First-principles data

formula & space group & system & functional & remark & result \\
\hline
TiRu & Pm-3m & solute Mo atoms, rich limits set by the pure elements or spontaneous vacancies, ignoring other compounds & optB86b-vdW on r2SCAN geometries & the same calculation in r2SCAN missed its lab check & Q (V_Ti mechanism, equilibrium, Ru-rich, from the most stable site) 4.84 eV; activation energy for Ti-vacancy-mediated diffusion at equilibrium under Ti-rich conditions, referenced to the most stable site 9.04 eV \\
dititanium nitride (Ti2N) & P42/mnm & solute Ta atoms, rich limits set by the pure elements or spontaneous vacancies, ignoring other compounds & RPBE on r2SCAN geometries & the same calculation in r2SCAN missed its lab check & activation energy for Ti-vacancy-mediated diffusion at equilibrium under Ti-rich conditions, referenced to the most stable site 6.28 eV; Q (V_Ti mechanism, equilibrium, N-rich, from the most stable site) 4.50 eV \\